Calculated properties

crystal & functional & remark & work of separation [J/m²] \\
\hline
Pt(111)/MgO$_{2}$H$_{2}$(0001) interface & r2SCAN+rVV10 & this method failed a lab check: work of separation & 0.522 \\